We ran r2SCAN with a full core hole on an O atom (neighbours Ga at 1.93 Å (which has 4 O), Ga at 2.00 Å (6 O), In at 2.23 Å (5 O), In at 2.55 Å (5 O); 2.48 Å from the defect) at an O vacancy (charge 0; the missing O was bonded to 1 In, 1 Ga and 2 Zn; nearest metals Zn at 1.8 Å, Ga at 1.9 Å, In at 2.0 Å, Zn at 2.5 Å and Zn at 3.7 Å) in amorphous InGaZnO4 (cooled at 270 K/ps) (1 eV broadening, energy scale calibrated to ZnO's measured peak) (remark: not checked against measurements; a learned potential made the glass) and found that its oxygen K-edge photoabsorption cross section at peak 1 of 3 is 0.70 Mb, its oxygen K-edge photoabsorption cross section at peak 2 of 3 is 0.84 Mb and its absolute height of the 3rd of 3 oxygen K-edge absorption peaks is 0.77 Mb.